First-principles data

Crystal	Space group	Case	Functional	Electron affinity (EA) [eV]	measured
AlBN2	P3m1	(11-20) surface, 8.6 Å film	DFT (PBEsol)	2.49	-
CdCl2	-	Br substituting for Cl in a sheet, 1 in 24	rev-vdW-DF2	4.27	-
Si$_3$H	-	isolated sheet	HSE06@PBE	3.48	-
(110) rutile-type silica surface	-	film 12.0 angstroms in thickness	DFT (r2SCAN)	3.46	SiO2 (amorphous): electron affinity 0.9 eV (300 K, approximate)